Simulation summary

compound  space group  system  method  remark  result  experimental value
titanium trialuminide  I4/mmm, no. 139  tetragonal D0_22, Ti excess of 0.2 at.%  r2SCAN + transition-state theory with r2SCAN vibrations  this method missed its lab check on diffusion in compounds; a lower path may exist  activation energy for net-transport (non-tracer) diffusion of Al along the c axis at 300 °C 3.38 eV; lg D of Al parallel to c at 100 °C, mass-transport diffusivity rather than tracer diffusivity, D in cm² s⁻¹ -46.7; lg D of Al parallel to c at 300 °C, mass-transport diffusivity rather than tracer diffusivity, D in cm² s⁻¹ -30.8; lg D of Al parallel to c at 400 °C, mass-transport diffusivity rather than tracer diffusivity, D in cm² s⁻¹ -26.4; D_0,c(Al), net-transport diffusivity, not tracer 0.08 cm²/s; ΔV* for Al diffusion ∥ c (net transport, not tracer) 1.05 atomic volumes  -
gas-phase reaction CoCp(CO) + SiH3NHSiH3 → CoH(N(SiH3)2)Cp(CO)  -  second reactant: a molecular model of an imide bridge; surface modeled: silicon nitride  transition-state theory with Eckart tunneling on ωB97M-V//ωB97X-D3(BJ)  not checked against measurements; needs a change of spin, so may be far slower  log10 of the fraction of collisions leading to reaction at 100 °C (singlet path, high-pressure limit) -18.9; log10 of the fraction of collisions leading to reaction at 200 °C (singlet path, high-pressure limit) -16.5; log10 of the fraction of collisions leading to reaction at 300 °C (singlet path, high-pressure limit) -14.9; log10 of the fraction of collisions leading to reaction at 400 °C (singlet path, high-pressure limit) -13.8  -
(314̄0)-oriented 180° domain wall in MgSe with the wurtzite structure  -  IDB*-type boundary kinked every 3½ cells, advancing by displacement of its kinks, biaxially strained by +3% in the plane normal to the polar axis  HSE06 on r2SCAN+rVV10 geometries  not checked against measurements  γ_DW 58.2 mJ/m²; energy barrier for domain-wall motion by one step, per unit area 32.0 mJ/m²  -
the aqueous conversion of [NbO(NO3)(OH)2(H2O)2] (octahedral, singlet, ligand bound by 1 O) to [NbO(NO3)(OH)2(H2O)2] (pentagonal bipyramidal, singlet, ligand bound by 2 O)  -  ligand, in any protonation state: nitrate  ωB97M-V/SMD//B3LYP-D4 with 12 explicit outer waters and a learned potential's vibrations  not checked against measurements; unsure by about 10 kJ/mol  standard Gibbs free energy change at 25 °C 7.0 kJ/mol  -
a-SiO₂ slab with 4.1 surface OH per nm²  -  reaction O-[C4H12NSi]* + MoOCl4 → O-MoCl4(O[C4H12NSi])* at a full inhibitor layer of bis(dimethylamino)dimethylsilane (bound by SiMe2(NMe2)2 + H* → SiC4H12N* + C2H7N; 2.1 per nm²), 1.45 nm² surface unit cell  optB88-vdW//r2SCAN+rVV10  not checked against measurements; one patch of a glass that a learned potential made; the adsorbed precursor is ionized, so this holds only at about one per cell; the slab has a lower form  energy barrier with respect to the adsorbed state 2.23 eV  -
β-Ga2O3  C2/m  W on Ga's site, octahedral Ga site, charge +3, no free-carrier scattering, 1e20 defects/cm³  r2SCAN + T-matrix and Boltzmann transport  this method missed its lab check on dopants that give free carriers; the defect's scattering is probably a little low; the change in the bonds probably reaches beyond the atoms calculated  average phonon-defect scattering rate at 1.5 THz 230 ns⁻¹; average phonon-defect scattering rate at 2 THz 210 ns⁻¹; average phonon-defect scattering rate at 3 THz 180 ns⁻¹; average phonon-defect scattering rate at 4 THz 130 ns⁻¹; average phonon-defect scattering rate at 6 THz 130 ns⁻¹  -
HCl-exposed hydroxylated m-HfO₂(001) (starting surface 7.6 bridging OH/nm², HCl uptake 5.7 per nm²)  -  removal of one surface atom as H2O(g), surface unit cell of 1.05 nm²  RPBE//r2SCAN+rVV10  not checked against measurements; a rebuilt layer, which a real surface needn't reach; an upper bound  ΔE_rem (minimum over sites found, any ligands supplied by the surface) 0.48 eV  -
unsupported (101) nanosheet comprising 16 cationic layers of orthorhombic Pca21-ZrO₂  -  bulk polarization along c, pristine surfaces, named by the polarization of the unrelaxed slab  r2SCAN+rVV10  not checked against measurements; the film left that phase as it relaxed, and what it became depends on the search  surface excess stress per side of the slab, parallel to the 5.06 Å cell axis (negative if compressive) -4.75 N/m; surface excess stress per side of the slab, at right angles to the 5.06 Å cell axis (negative if compressive) 4.81 N/m; per-face excess shear stress magnitude along the 5.06 Å cell vector 0.06 N/m  -
H-covered In₀.₅Ga₀.₅P(001), 2×2 reconstructed  -  reaction In(CH3)3(g) + H* → In(CH3)2* + CH4(g) (exchange with a surface group; the molecule's C atom bonds to the surface group's H atom, and the rest of the molecule stays on the surface) at a surface P atom, one H adsorbed on each dimer, 1.28 nm² slab cell  rev-vdW-DF2//r2SCAN+rVV10  not checked against measurements; one random arrangement of the alloy  activation energy with respect to the adsorbed reactant 0.77 eV; E_TS relative to separated reactants -0.12 eV; reverse barrier from the adsorbed products 1.29 eV; overall kinetic barrier for reaction and desorption (largest cumulative climb between any state and a later one) 0.77 eV  -
P21/c monoclinic phase of HfO₂ with Co dopants at 9.38% of cation sites and charge-neutralizing O vacancies at 4.69% of sites  -  no applied stress, one SQS realization with cell contents Hf₂₉Co₃O₆₁  DFT (LDA)  not checked against measurements  shortest pseudocubic lattice parameter 5.057 Å; intermediate pseudocubic lattice parameter 5.082 Å; largest of the three pseudocubic cell lengths 5.226 Å  -
(100) 180° domain wall in orthorhombic Pca21 Hf₀.₅Zr₀.₅O₂  -  with the tetragonal pattern kept and the polar layers in register, cations ordered in planes that alternate along c, at +2% biaxial strain across the polar axis  r2SCAN+rVV10  not checked against measurements  polarisation change across the wall, with oxygen remaining in its cation tetrahedron 92.3 μC cm⁻²; expansion perpendicular to the domain wall 6 pm  -
reaction of IrH(PF₃)₄(g) with 1/6 CH₃CH(CH₃)OH(g) to give Ir(s), 4 PF₃(g), 1/2 CH₄(g) and 1/6 H₂O(g)  -  -  rev-vdW-DF2  this method missed its lab check, putting depositions too far uphill  reaction energy without zero-point or thermal corrections 1.64 eV; ΔG at 200 °C with each gas at 1 bar -1.21 eV; ΔG at 300 °C with each gas at 1 bar -1.76 eV; ΔG at 400 °C with each gas at 1 bar -2.29 eV  -
H-passivated GaN(0001), except at the reaction site  -  reaction SiH4(g) + NH2* → NH(SiH3)* + H2(g) (exchange with a surface group; the two bonds swap partners) at a surface Ga atom, 0.75 ML H coverage, H on an adjacent Ga, 1.05 nm² surface cell  rev-vdW-DF2//r2SCAN+rVV10  not checked against measurements; a higher saddle may lie on the way; the saddle covers only a later part of the step; the surface rearranged as it relaxed  reaction barrier referenced to the starting point of the path 1.15 eV; E_TS relative to separated reactants -0.32 eV; reverse barrier from the adsorbed products 0.34 eV  -
Si₃₆N₂₂C₂₈H₅₄ model of a-SiCN:H at 39 at% H  -  reaction Si-C + HF → Si-F + H-C of one molecule with one Si-C bond, at a 1.91 Å scissile bond chosen as representative, where the attacked silicon has 1 N and 3 C ligands and the leaving carbon binds 4 Si, its other bonds at 99°, 102° and 108° to this one  rev-vdW-DF2 on r2SCAN+rVV10 geometries  not checked against measurements; the glass is a bond-switching model  pre-reactive complex energy relative to the separated reactants (free molecule and empty glass) -0.36 eV  -
the reaction CH2CHCHC* → CHCHCHC* + H* on Mo(110)  -  -  optB88-vdW//rev-vdW-DF2  the same calculation in rev-vdW-DF2 missed its lab check  forward activation barrier from the adsorbed reactant 0.35 eV  -
H-terminated Si(100)-(2×1) (one H per dimer atom)  -  etch step (*O)2(*SiH)SiF + HF(g) → (*O)(*SiH)SiF2 + *OH (HF breaking the Si-O back bond; O inserted in two of its back bonds), 1.18 nm² supercell  HSE06-D3(BJ)//r2SCAN+rVV10  not checked against measurements  reactant adsorption energy (negative if bound) -0.35 eV; E(product) − E(separated reactants) -0.42 eV  -
gas-phase reaction SiMe2Cl2 + H2O → SiMe2Cl(OH) + HCl  -  -  transition-state theory on CCSD(T)//PBE0-D3(BJ)  not checked against measurements; the barrier from the reactants' complex may be much higher  log10 of the pseudo-first-order rate constant in s⁻¹ at 100 Pa of co-reactant and 200 °C -5.8; log10 of the pseudo-first-order rate constant in s⁻¹ at 100 Pa of co-reactant and 300 °C -4.4; log10 of the pseudo-first-order rate constant in s⁻¹ at 100 Pa of co-reactant and 400 °C -3.4  -
gas-phase reaction Zn(NEt2)2 + NH3 → Zn(NH2)(NEt2) + HNEt2  -  -  transition-state theory on ωB97M-V//PBE0-D3(BJ)  not checked against measurements; the barrier from the reactants' complex may be much higher  log10 of the pseudo-first-order rate constant in s⁻¹ at 100 Pa of co-reactant and 200 °C 0.8; log10 of the pseudo-first-order rate constant in s⁻¹ at 100 Pa of co-reactant and 300 °C 1.0; log10 of the pseudo-first-order rate constant in s⁻¹ at 100 Pa of co-reactant and 400 °C 1.3  -
BH₃ on amorphous Al₂O₃ with 7.2 OH/nm²  -  0.90 intact molecules per nm²  r2SCAN+rVV10  not checked against measurements; one small patch, and a learned potential made the glass; counts from the monomer, though the vapour can be largely dimers; the surface is metastable, as it has a lower form; a bond of the surface opens  E_ad (negative values indicate attraction to the surface) -1.72 eV  -
wurtzite Al₀.₆₇Sc₀.₃₃N doped with 16.7% B on the cation sites  -  (0001) thin film under -1% biaxial strain, one quasirandom Al₂₄Sc₁₆B₈N₄₈ supercell  DFT (LDA)  the same calculation in r2SCAN+rVV10 missed its lab check  ε∞ (E ⊥ c) 5.79; extraordinary component of the high-frequency dielectric tensor, E ∥ c 5.89  -
the gas-phase dissociative ionization e⁻ + CF3NF2 → CF3⁺ + NF2 + 2 e⁻  -  parent molecule: pentafluoromethylamine  r2SCAN-D4//ωB97X-D3(BJ)  -  E_th (thermochemical, 0 K) 11.47 eV  -
2H-tungsten disulfide  P6₃/mmc, no. 194  interstitial hydrogen next to interstitial hydrogen (Hᵢ–Hᵢ), 2H polytype, at the measured lattice, charge 0, C2h symmetry, local vibrational mode: the 3rd highest of 5, mainly a rattling of the whole H2 molecule  DFT-HSE06  -  ω_harm 664 cm-1  -
splitting of an adsorbed CN species into atomic C and atomic N, both adsorbed on Co(0001)  -  -  harmonic transition-state theory on r2SCAN+rVV10//rev-vdW-DF2  the same calculation in rev-vdW-DF2 missed its lab check on barriers  lg(k_fwd/s⁻¹) at 200 °C -12.3; lg(k_fwd/s⁻¹) at 300 °C -7.9; lg(k_fwd/s⁻¹) at 400 °C -4.8; log10 of the site-normalized backward rate constant in s⁻¹ at unit coverages, 300 °C 3.4  -
vapor-phase Co(CO)₂(NO)(NH₃) splitting into neutral Co(CO)₂(NH₃) and NO fragments  -  -  PBE0-D3(BJ)//ωB97X-D3(BJ)  not checked against measurements  bond dissociation energy at 0 K 1.98 eV  -
gas-phase dissociative ionization e⁻ + (CH2SiCl2)2 → C2H3Cl4Si2⁺ (SMILES Cl[Si]1(Cl)[CH][Si](Cl)(Cl)C1) (rearranged) + H + 2 e⁻  -  parent molecule: 1,1,3,3-tetrachloro-1,3-disilacyclobutane  PBE0-D3(BJ)//ωB97X-D3(BJ)  not checked against measurements  E_th (thermochemical, 0 K) 12.55 eV  -
silver  Fm3̄m, no. 225  (110) surface plane, assuming the surface does not reconstruct  DFT-PBEsol  not checked against measurements  workfunction 4.3 eV  work function 4.1 eV (single crystal, (110) face, recommended from several methods)
V/N co-substituted anatase TiO₂ with 1 V on the Ti sublattice and 1 N on the O sublattice per 8 f.u.  -  energetically most favorable arrangement found, stress-free monoclinic cell (Cm)  r2SCAN+rVV10  not checked against measurements  VBM O fraction 0.58; VBM N fraction 0.27; VBM V fraction 0.11; VBM Ti fraction 0.05; Ti weight at the conduction band minimum (CBM) 0.75; V weight at the conduction band minimum (CBM) 0.18  -
adsorbate-free (111) surface of CoSi₂ with Si/Co/Si as its top three atomic layers  -  surface Si atom (bonded to 2 Co and Si, and to 2 O of the adsorbate; 1.3 Å below the adsorbate-free surface's top heavy atom) beside reacted O3 (split into 2 × O (on Si) and O (on Co and Si)), θ = 0.91 nm⁻²  RPBE ΔSCF on r2SCAN+rVV10 geometries  its lab check passed, but had no case like this; other products may be lower  Si 2p3/2 binding energy (referenced to the Fermi level, calibrated to one measured line) 100.75 eV; XPS chemical shift of Si 2p3/2 from the substrate component 1.25 eV  -
the gas-phase dissociative ionization e⁻ + SeHMe → SeMe + H⁺ + 2 e⁻  -  -  CCSD(T)//ωB97X-D3(BJ)  not checked against measurements  E_th (thermochemical, 0 K) 16.78 eV  -
amorphous Ga-Zn-O with Ga:Zn = 5:1  -  O atom (bonded to 1 Ga and 2 Zn; to 1 Ga and 3 Zn without the defect; 2.94 Å from the defect) at an O vacancy (charge 0; the missing O was bonded to 2 Ga and 2 Zn; nearest metals Zn at 1.6 Å, Ga at 1.6 Å, Zn at 2.2 Å, Ga at 2.3 Å and Ga at 3.2 Å)  DFT-r2SCAN  such values missed their lab check; a learned potential made the glass  NQCC C_Q for ¹⁷O 4.31 MHz; quadrupolar asymmetry 0.52  -
antipolar orthorhombic (Pbca) Hf0.5Zr0.5O2 with Gd on 6.25% of the cation sites and compensating vacancies on 1.56% of the O sites  -  clamped to the polar phase's (001) plane at -1% biaxial strain, in its own lowest orientation, one quasi-random Hf15Zr15Gd2O63 cell  DFT-r2SCAN  not checked against measurements  energy above the polar Pca2_1 film -14.1 meV per formula unit  -
non-crystalline Si₃N₄ functionalized with NH₂ at 4.3 groups/nm² and NH at 4.3 groups/nm²  -  reacted NF3 (split into N2 (with N from the slab, with no bond to the surface), 2 × F (on Si) and HF (with H from the slab, with no bond to the surface)), θ = 0.86 nm⁻²  r2SCAN on r2SCAN+rVV10 geometries  one small patch, and a learned potential made the glass; the surface is metastable, as it has a lower form; other products may be lower  adsorbate-induced VL shift vs. the surface before adsorption 0.86 eV  -